| Formula | Symmetry | Case | Functional | Remark | Result |
|---|---|---|---|---|---|
| the gas-phase dissociative ionization e⁻ + TaCl3(NH2) → TaCl2(NH2)⁺ + Cl + 2 e⁻ | - | - | r2SCAN-D4//ωB97X-D3(BJ) | not checked against measurements | thermochemical onset at 0 K 11.34 eV |
| molybdenum thermal ALD on Mo(110), metal precursor MoO2F2, co-reactant 1,3-C6H8 (1,3-cyclohexadiene) | - | doses: 10 Pa for 2 s then 100 Pa for 10 s, with 5 s purges, chd: 1,3-cyclohexadiene | a mean-field microkinetic model on optB88-vdW//rev-vdW-DF2 (worse than guessing on published processes) | this model missed its lab check; saturation is unsure, as dense layers rebuild the surface; no growth of Mo, with solid MoO2 favoured; that may be false, as this functional puts deposition too far uphill | net Mo loading per cycle at T = 300 °C 0.00 atoms/nm²; net Mo loading per cycle at T = 400 °C 0.00 atoms/nm² |
| clean Pd-terminated Pd2Si(10-10) surface (Fe2P-type structure) | - | terminated with the top layer 0.34 Å above the next ((Si)) layer, (1×1) surface cell | r2SCAN | - | first interlayer spacing relaxation (negative if contracted) -24.0 % |
| amorphous In-Ga-Zn oxide (In:Ga:Zn = 5:1:6) | - | O atom (bonded to 2 In and 2 Zn; 2.68 Å from the defect) at an O vacancy holding two H (charge 0; as two H on metals; the missing O was bonded to 2 In and 1 Ga; nearest metals Ga at 1.8 Å, In at 2.1 Å, Zn at 3.0 Å, In at 3.2 Å and Zn at 3.4 Å) | r2SCAN | not checked against measurements; a learned potential made the glass; includes a lasting rearrangement of the glass; with the core hole its sign may differ | O 1s binding energy shift without final-state effects, relative to the O average in the defect-free film -0.09 eV; ΔEB(O 1s, initial state) with respect to the same site in the defect-free cell -0.28 eV |
| InGaZnO4 in the amorphous phase | - | O atom (neighbours Ga at 1.86 Å (which has 4 O), Zn at 1.99 Å (4 O), In at 2.14 Å (6 O); 2.71 Å from the defect) at an O vacancy (charge 0; the missing O was bonded to 3 In and 1 Zn; nearest metals In at 1.5 Å, In at 2.0 Å, In at 2.4 Å, Zn at 2.5 Å and Zn at 3.1 Å), broadening of 1 eV, energy axis shifted so the ZnO peak matches experiment | LAK with a full core hole on r2SCAN geometries | not checked against measurements; a learned potential made the glass | X-ray absorption cross-section σ at O K-edge peak 1 of 2 1.08 Mb; σ_peak (O K-edge, 2nd of 2 peaks) 0.65 Mb |
| 3C-carborundum | F-43m, no. 216 | F interstitial defect, charge state +1 | HSE06 | from a small supercell, whose images affect the defect strongly | distance between F and its nearest C neighbour 1.48 Å; distance between F and its nearest Si neighbour 1.64 Å; 2nd shortest F-C interatomic distance around F 2.29 Å; F–Si distance (2nd to 3rd nearest Si atoms) 2.37 Å |
| one Sb atom on free-standing graphene with a trivacancy | - | - | r2SCAN+rVV10 | this method missed its lab check | −ΔE_ads at the most stable site, relative to the free atom 5.12 eV; energy at the penetration transition state, referenced to the free atom -3.45 eV; most favorable site energy measured from bulk antimony -2.33 eV; transition-state energy for passing through the sheet, relative to bulk Sb -0.66 eV; energy at the global minimum site vs. adatom on the pristine sheet -4.96 eV; energy change from an adatom on the pristine sheet to the transition state for crossing the sheet -3.28 eV |
| Cu at the [1-100](11-24) STGB in hcp Ru (tilt axis [1-100], boundary plane (11-24)) | - | A = 0.65 nm² per solute | PBEsol | the same calculation in r2SCAN missed its lab check | segregation energy at the most stable site, relative to a substitutional site in bulk Ru (negative = favorable segregation) -0.58 eV |
| reaction HF + SiF3(OGe(OH)3) → SiF4 + Ge(OH)4 in aqueous solution | - | un-ionized molecules at 1 M in pure water, without explicit solvation | PBE0-D3(BJ)/SMD//B3LYP-D4 | checked against only a few measurements; the continuum hydrates HF too weakly | change in Gibbs energy on reaction at 25 °C -14.6 kJ mol⁻¹ |
| gas-phase reaction Al2(CH3CH(CH2)CH3)6 → 2 Al(CH3CH(CH2)CH3)3 | - | - | RPBE//PBE0-D3(BJ) | not checked against measurements | enthalpy change of dissociation at 298 K -44.1 kJ mol⁻¹ |
| clean Si(001)-(2×1) surface | - | band of the Si-Si stretch of Si bonded to two Cl and two Si (mixed with the symmetric Si-Cl stretch of Cl bonded to Si; the higher in wavenumber of 2 such; one mode per cell) at the reacting site after the step SiCl2(g) → SiCl2* (at the two atoms of one dimer (bare Si and bare Si)), in-plane cell area of 2.4 nm² | PBEsol | the product may have lower forms | average length of the bonds undergoing the stretching vibration 2.326 Å |
| clean (110)-oriented NiAl surface | - | F atom (in C4F4; bonded to C; F-C 1.37 Å; one of 2 alike) of reacted hexafluorobutadiene (split into 2 × F (on Al) and C4F4 (on Al and Ni)), adsorbed at an areal density of 1.08/nm² | RPBE ΔSCF on r2SCAN+rVV10 geometries | not checked against measurements; other products may be lower | F 1s CLS w.r.t. C-bound F in C4F6(g) (heavy-neighbour distance 1.31 Å, adsorbate-free surface WF added) -4.35 eV |
| free-standing α-Ga2O3(0001) slab (corundum, R-3c) with 6 cation layers | - | indices for (a, b, c) = (5.0, 5.0, 13.4) Å, 2 H2O(ads) per 22 Å² on each side | one-shot HSE06 on r2SCAN+rVV10 orbitals and geometries | the same calculation in r2SCAN+rVV10 missed its lab check | surface energy (mean of both faces, relative to the crystal and free H2O at 0 K) -0.38 J m-2; E_ads per H2O on the clean slab (negative if exothermic) -0.974 eV |
| ZrRu2 | P63/mmc | r2SCAN structure | PBEsol + Boltzmann transport with a constant mean free path | not checked against measurements | three-axis-averaged transverse orbital Δρ/ρ(0) at Bℓ = 100 T nm (ℓ the mean free path) 4.3 %; three-axis-averaged transverse orbital Δρ/ρ(0) at Bℓ = 1000 T nm (ℓ the mean free path) 83 %; longitudinal Lorentz-force magnetoresistance Δρ/ρ0 (three-axis mean, B × mean free path = 100 T nm) 2.1 %; longitudinal Lorentz-force magnetoresistance Δρ/ρ0 (three-axis mean, B × mean free path = 1000 T nm) 27 % |
| gaseous CoF(CO)3 | - | name: tricarbonylfluorocobalt | ωB97M-V without VV10//ωB97X-D3(BJ) | not checked against measurements; a ground state's spin is unsure | isotropic static electronic polarizability 10.5 Å³ |
| HfCl4 on bare tetragonal rutile TiO2(110) | - | non-dissociative adsorption, θ = 0.87 nm⁻² | r2SCAN+rVV10 | at best metastable, as a reacted form is lower in r2SCAN+rVV10 | shortest bond from adsorbate Cl to surface Ti 2.42 Å; shortest bond from adsorbate Hf to surface O 2.07 Å; largest change in Hf-Cl bond length on adsorption 0.362 Å |
| dissociation of adsorbed NH3 to adsorbed NH2 and H on Rh(111) with 1.3 preadsorbed acetylacetonate ligands per nm² | - | 1.57 nm² cell, acac: acetylacetonate | harmonic transition-state theory on optB88-vdW//rev-vdW-DF2 | the same calculation in rev-vdW-DF2 missed its lab check on clean surfaces' barriers; any barrier to entering the layer is left out | log10 of the probability of reaction per impinging gas molecule at 300 °C, provided the layer does not block it -3.2 |
| gas-phase reaction Ru(allyl)2(cod) + NH3 → Ru(allyl)(NH2)(cod) + propene | - | cod: 1,5-cyclooctadiene | ωB97M(2)//PBE0-D3(BJ) | not checked against measurements | heat of reaction at 298 K (ΔH, negative if exothermic) 107.1 kJ mol⁻¹ |
| Ta2Si | I4/mcm | Si vacancy | r2SCAN + transition-state theory with r2SCAN vibrations | this method missed its lab check on diffusion in compounds; a lower path may exist | log₁₀(Dd / cm² s⁻¹) of the defect itself at 300 °C, perpendicular to the c axis -61.2 |
| zinc-blende InP | F-43m | Si on P's site, net spin 1 μB at charge 0 and 0 μB at charge -1 | HSE06 | such values missed their lab check | effective phonon energy at charge 0, 0/-1 configuration coordinate 13 meV; energy released on relaxing charge state -1 from the equilibrium geometry of charge state 0 to its own 0.17 eV; dimensionless Huang–Rhys coupling constant S for the defect relaxing in charge state -1 from its charge 0 geometry 8.4; effective phonon energy at charge -1, 0/-1 configuration coordinate 18 meV; 0 K emission peak width (FWHM) for capture of a CBM electron by the 0 charge state 0.15 eV |
| the reaction MoO(OH)* → MoO2* + H* on Mo/N-terminated β-Mo2N(001) | - | - | harmonic transition-state theory on r2SCAN+rVV10//rev-vdW-DF2 | the same calculation in rev-vdW-DF2 missed its lab check on barriers | lg(k_fwd/s⁻¹) at 200 °C 3.2; lg(k_fwd/s⁻¹) at 300 °C 4.8; lg(k_fwd/s⁻¹) at 400 °C 5.9; log10 of the backward rate constant in site⁻¹ s⁻¹ at 300 °C and unit coverages -0.6 |
| GaN | P63mc | ordered alloy with Sc on 1 of 4 Ga sites, wurtzite structure, neutral Ga3ScN4 cell of symmetry P3m1, Sc fills whole (0001) planes, in tension along [0001], other stresses relaxed | r2SCAN | - | length of the most stretched Sc–N bond at 12.5% tensile strain 2.401 Å; length of the most stretched Sc–N bond at 15% tensile strain 2.513 Å; length of the most stretched Sc–N bond at 16.2% tensile strain 2.577 Å; length of the most stretched Sc–N bond at 17.5% tensile strain 2.644 Å |
| a-In–Ga–Zn–O with cation ratio In:Ga:Zn = 2:2:1 | - | Zn atom (bonded to 3 O; to 4 O without the defect; 3.20 Å from the defect) at interstitial H (charge -1; as a hydroxyl; nearest metals Ga at 2.7 Å, Zn at 2.7 Å, In at 2.9 Å, In at 2.9 Å and In at 3.1 Å) | r2SCAN | such values missed their lab check; a learned potential made the glass; metals trap two of the electrons, and in HSE06 such forms are almost never as stable as charge +1 | electric quadrupole interaction constant C_Q(⁶⁷Zn) 18.7 MHz; electric-field-gradient (EFG) asymmetry η 0.43 |
| Hf0.5Zr0.5O2:Ge (Pca2₁, Ge on 6.25% of cation sites) | - | (111) film, -1% biaxial strain, one Hf15Zr15Ge2O64 SQS | HSE06 on r2SCAN+rVV10 geometries | not checked against measurements | calculated Eg (counting any defect levels) 5.57 eV |